NbRh3In2 [P4/mmm]
functional: HSE12s
D(E) averaged from about 0.4 eV below to about 0.4 eV above EF: 0.424 states/eV per atom

Fe3IrSi4 [R3], neutral Si vacancy (next to 5 Fe, 2 Ir and 6 Si), 32-site supercell
functional: optB88-vdW
D(E) averaged from about 0.4 eV below to about 0.4 eV above EF: 0.742 states/eV per atom
spin polarisation near the Fermi level: 0.34 %
net spin magnetic moment per cell: 4.746 μ_B
largest on-site spin moment: 1.464 μ_B

Nb6WRh [Pm-3], neutral Rh-on-Nb antisite, 32-atom cell
functional: GGA-PBEsol
D(E) averaged from about 0.4 eV below to about 0.4 eV above EF: 0.976 states/eV per atom

V3W [P4/mmm], substitutional Nb impurity at the W site, 1 of 8 replaced
functional: r2SCAN meta-GGA
D(E) averaged from about 0.4 eV below to about 0.4 eV above EF: 1.335 states/eV per atom

Ca3S8Sc3Zn [R-3m]
functional: GGA-PBEsol
D(E) averaged from about 0.4 eV below to about 0.4 eV above EF: 0.236 states/eV per atom

ordered Hf0.5Zr0.5V2 [F-43m]
functional: HSEsol
D(E) averaged from about 0.4 eV below to about 0.4 eV above EF: 1.663 states/eV per atom

C5Si3TiW [P3m1]
functional: rev-vdW-DF2
remark: doubtful: the cell's symmetry or starting geometry may have kept it from a lower structure
D(E) averaged from about 0.4 eV below to about 0.4 eV above EF: 0.308 states/eV per atom

Hf2Ni2Sn [P42/mnm], (100)-oriented surface, 14.0 Å thick layer
functional: GGA-PBEsol
D(E) averaged from about 0.4 eV below to about 0.4 eV above EF: 0.607 states/eV per atom

Hf2NbMo3 [R-3m]
functional: TM
D(E) averaged from about 0.4 eV below to about 0.4 eV above EF: 0.724 states/eV per atom

Al2IrRu3Ti2 [P4/mmm], neutral Ti vacancy, 32-site supercell
functional: MS1
D(E) averaged from about 0.4 eV below to about 0.4 eV above EF: 0.506 states/eV per atom

C2Ge2Si3 [Cm]
functional: HSE06 hybrid DFT
D(E) averaged from about 0.4 eV below to about 0.4 eV above EF: 0.098 states/eV per atom

As6Mo3Nb [Cm], neutral Nb-on-As antisite (site 6 of 6), 30-site supercell
functional: r2SCAN meta-GGA
D(E) averaged from about 0.4 eV below to about 0.4 eV above EF: 0.439 states/eV per atom

1T-hafnium(IV) telluride [P-3m1], substitutional Ir impurity at the Hf site, 1 of 9 replaced
functional: HSE06 hybrid DFT
D(E) averaged from about 0.4 eV below to about 0.4 eV above EF: 0.162 states/eV per atom

Al4Ca2CuPt3 [P-4m2]
functional: HSE06 hybrid DFT
D(E) averaged from about 0.4 eV below to about 0.4 eV above EF: 0.406 states/eV per atom

YGaGe [P3m1], neutral Y vacancy, 24-atom cell
functional: optB88-vdW
D(E) averaged from about 0.4 eV below to about 0.4 eV above EF: 0.291 states/eV per atom

Au2Cu2In5Sn3 [Fmm2]
functional: HSE12s
D(E) averaged from about 0.4 eV below to about 0.4 eV above EF: 0.295 states/eV per atom
mixing energy relative to Au4In5Sn3 and Cu4In5Sn3 in the I-42m structure: 5.512 meV per atom

PdRuZr2 [P4/mmm]
functional: v2-sregTM
D(E) averaged from about 0.4 eV below to about 0.4 eV above EF: 0.853 states/eV per atom

Mo5Nb6W [Immm]
functional: GGA-PBEsol
D(E) averaged from about 0.4 eV below to about 0.4 eV above EF: 0.664 states/eV per atom

AgF6PdRb2 [I4/mmm], neutral Ag self-interstitial, 30-site supercell
functional: GGA-PBEsol
D(E) averaged from about 0.4 eV below to about 0.4 eV above EF: 0.190 states/eV per atom

Ti2Pt9Pd [P4/mmm], Ni substituting for Pt (site 2 of 4), 1 in 18
functional: HSE06 hybrid DFT
D(E) averaged from about 0.4 eV below to about 0.4 eV above EF: 0.543 states/eV per atom

cubic antiperovskite CFe3Zn
functional: HSE06 hybrid DFT
remark: doubtful: the cells may differ in a second way, such as a distortion that only some of them made, so their differences needn't come from the stated change
D(E) averaged from about 0.4 eV below to about 0.4 eV above EF: 0.425 states/eV per atom
spin polarisation near the Fermi level: -66.16 %
largest on-site spin moment: 2.950 μ_B

NiAuTe4 [P2/m], neutral H interstitial, 24-atom cell
functional: HSEsol
D(E) averaged from about 0.4 eV below to about 0.4 eV above EF: 0.382 states/eV per atom

C6CrNb2V3W2 [Pm]
functional: HSE06 hybrid DFT
D(E) averaged from about 0.4 eV below to about 0.4 eV above EF: 0.372 states/eV per atom

Ti3InN [Cmmm], neutral In-on-Ti antisite (15-fold site), 30-atom cell
functional: r2SCAN+SOC
D(E) averaged from about 0.4 eV below to about 0.4 eV above EF: 0.627 states/eV per atom